Calculations on PdGeTeO6 [C2] (no spin) with DFT (r2SCAN) yield a computed energy gap of 0.32 eV. With DFT (r2SCAN), we obtain for Ca₂InNb₃O₁₀ [P2₁] a computed energy gap of 1.24 eV. With hybrid DFT (HSE06), we obtain for Cl₁₄Mg₉S₈ [P1̄] a computed energy gap of 3.34 eV. Calculations on Nb3O7 [P21/m] with hybrid DFT (HSE06) yield a computed energy gap of 0.00 eV. Calculations on Li₁₂Mg₅S₁₅Zn₄ [Imm2] with hybrid DFT (HSE06) yield a computed energy gap of 3.91 eV. With r2SCAN+rVV10, we obtain for Cs₂O₇Sc₄ [C2/m] a computed energy gap of 3.84 eV. Calculations on indium(III) selenide (In₂Se₃) [P3̄m1] with hybrid DFT (HSE06) yield a computed energy gap of 0.61 eV. As measured, In2Se3 (phase not stated) has a band gap of 1.29 eV (indirect). With hybrid DFT (HSE06), we obtain for gallium nitride (GaN) [Pbca] a computed energy gap of 3.19 eV. Measurements on GaN (hexagonal) find a band gap of 3.4 eV (298 K, direct, approximate). With r2SCAN+rVV10, we obtain for CaHg3Cd3O6(OH)Cl [C2/m] a computed energy gap of 0.92 eV. Calculations on BiCdCu₁₅Ge₇S₃₂Zn₈ [P1] with r2SCANh yield a computed energy gap of 1.35 eV. Calculations on AuRhSn₂ [C2/m] with DFT (r2SCAN) yield a computed energy gap of 0.00 eV. Calculations on AuO₆ReSr₂ [P2₁/c] with hybrid DFT (HSE06) yield a computed energy gap of 3.16 eV. With DFT (r2SCAN), we obtain for NiAu2Tl3Bi3 [P-62m] a computed energy gap of 0.00 eV. With hybrid DFT (HSE06), we obtain for Ca₃CdO₄ [P4/nmm] a computed energy gap of 2.02 eV. Calculations on B₁₆HfV₁₅ [Pmm2] with DFT (r2SCAN) yield a computed energy gap of 0.00 eV. With hybrid DFT (HSE06), we obtain for S₂Sr₃Te [Immm] a computed energy gap of 2.64 eV. Calculations on N₁₀Ti₉ [P4̄] with DFT (r2SCAN) yield a computed energy gap of 0.00 eV. Calculations on potassium hexafluoroarsenate (KAsF₆) [R3̄] with G0W0 with spin-orbit coupling yield a computed energy gap of 11.08 eV. Calculations on Ac₄Be₃O₉ [P2₁] with DFT (r2SCAN) yield a computed energy gap of 4.09 eV. Calculations on zinc thiogallate (ZnGa₂S₄) [Pnma] with HSE06+D3 yield a computed energy gap of 2.91 eV. With hybrid DFT (HSE06), we obtain for Al₅Hg₂Rb₈Te₁₆V [P4̄2m] a computed energy gap of 1.23 eV. With DFT (r2SCAN), we obtain for InHf4S8 [F-43m] a computed energy gap of 0.00 eV. Calculations on Ac₅Cs₅Nb₄O₃₅Ta₆ [P4] with hybrid DFT (HSE06) yield a computed energy gap of 3.30 eV. With hybrid DFT (HSE06), we obtain for NaGaSi2N4 [I-4] a computed energy gap of 4.12 eV.